Computed values

r²SCAN-L run on Hf2Nb3C2N3 in C2/m finished: density of states within about 0.2 eV of the Fermi level = 0.357 states/eV per atom
SOGGA run on AgCu8 in R-3, (0001) surface, 12.5 Å film (remark: doubtful) finished: density of states within about 0.2 eV of the Fermi level = 0.351 states/eV per atom
r²SCAN+SOC run on BaIrP in Cmce, (001) surface, 15.4 Å film finished: density of states within about 0.2 eV of the Fermi level = 0.691 states/eV per atom
HSE12s run on SrZn2AlSi in I4mm, (100) surface, 4.2 Å film finished: density of states within about 0.2 eV of the Fermi level = 0.409 states/eV per atom
r²SCAN+SOC run on TiNb2Ga2 in P4/mbm finished: density of states within about 0.2 eV of the Fermi level = 0.750 states/eV per atom
r²SCAN+rVV10 run on Hf2Ni4ZnGa in P-3m1 finished: density of states within about 0.2 eV of the Fermi level = 0.623 states/eV per atom
r²SCAN run on LaCoBN(100) surface in P4/nmm, film thickness 12.9 Å finished: density of states within about 0.2 eV of the Fermi level = 0.251 states/eV per atom
HSE06 run on AuCu2InSn4 in P-3m1 finished: density of states within about 0.2 eV of the Fermi level = 0.373 states/eV per atom
HISS run on Pt2ZnGa2(100) surface in P4/mbm, film thickness 6.9 Å finished: density of states within about 0.2 eV of the Fermi level = 0.229 states/eV per atom
r²SCAN+SOC run on LuIrSn in P-62m, (10-10) surface, 19.3 Å film (remark: doubtful) finished: density of states within about 0.2 eV of the Fermi level = 0.592 states/eV per atom
BEEF-vdW run on Au2Cu2Sn3Bi in P3m1 finished: density of states within about 0.2 eV of the Fermi level = 0.412 states/eV per atom
r²SCAN+rVV10 run on IrZn2Ge(0001) surface in P63/mmc, film thickness 4.1 Å finished: density of states within about 0.2 eV of the Fermi level = 0.190 states/eV per atom